First-principles data

Compound  Case  Functional  Remark  Result
melt-quenched amorphous InGaZnO4 (quench rate 3 K/ps)  O atom (bonded to 2 In, 1 Ga and 1 Zn; 3.76 Å from the defect) at interstitial H (charge -1; as a hydroxyl; nearest metals Zn at 2.3 Å, Ga at 2.3 Å, In at 2.5 Å, Ga at 2.8 Å and In at 2.8 Å)  LAK on r2SCAN geometries  such values missed their lab check; a learned potential made the glass; it may ionize in a larger cell; metals trap two of the electrons, and in HSE06 such forms are almost never as stable as charge +1  ¹⁷O NMR quadrupolar coupling parameter C_Q 1.61 MHz
hydroxylated α-cristobalite SiO2(101) with 4.9 single silanols per nm²  reaction Y-O-H* + Hf(NMe2)4 → Y-O-Hf(NMe2)3* + HNMe2 (next cycle's ligand exchange; following O-H* + YCp3 → O-Y(C5H5)2* + CpH and then O-Y(C5H5)2* + H2O → O-Y(C5H5)(OH)* + CpH and then O-Y(C5H5)(OH)* + H2O → O-Y(OH)2* + CpH; the grafted Y is bonded to three O and one OH of the surface), 1.63 nm² simulation cell  r2SCAN+rVV10  this method missed its lab check on barriers; a barrierless path may exist; a lower path may exist; a surface group had already gained or lost an atom, unlike in the equation; the reference surface relaxed to a lower form; the starting fragment isn't quite the equation's  ΔE‡ (from the adsorbed state) 0.23 eV; ΔE‡ measured from the infinitely separated reactants -1.51 eV; activation energy of the reverse reaction starting from the adsorbed products 0.97 eV
vacuum-separated HfO2 (011) slab containing 8 cation planes and constructed from the non-centrosymmetric orthorhombic structure (space group Pca2_1)  c-axis polarization, 3 HF added to each side of the slab, in-plane cell area 37 Å²  r2SCAN+rVV10  not checked against measurements  relative energy of the parent bulk polymorph, referenced to bulk monoclinic P21/c 44.8 meV per cation
bare Ru(0001)  surface Ru atom (bonded to 9 Ru, and to C of the adsorbate; level with the adsorbate-free surface's top heavy atom; one of 3 alike) beside the adsorbed product of the step NMe2* → NMe* + CH3* (earlier: NMe2 is adsorbed alone), coverage 0.99 per nm²  r2SCAN ΔSCF on r2SCAN+rVV10 geometries  its lab check passed, but had no case like this; the product may have lower forms  ruthenium 3d5/2 electron binding energy below the Fermi level after calibration against a single experimental peak 279.80 eV; Ru 3d5/2 BE shift from the substrate signal -0.19 eV; Ru 3d5/2 XPS shift due to initial-state effects, measured from the substrate's own peak -0.15 eV; final-state contribution to the Ru 3d5/2 core-level shift relative to the substrate peak -0.04 eV